With HSE06 ΔSCF on r2SCAN+rVV10 geometries, we obtain for an F atom (bonded to C; one of 3 alike) of intact adsorbed CF3COOH on fluorinated monoclinic HfO$_{2}$(-111) surface (18.3 F/nm²) (adsorbed at a surface density of 0.76 × 10¹⁴ per cm²) (remark: its lab check passed, but had no case like this; the surface is metastable, as it has a lower form; a bond of the surface opens) a F 1s core ionization energy (relative to the vacuum level of the surface with no adsorbate, calibrated using one experimental peak) of 694.56 eV.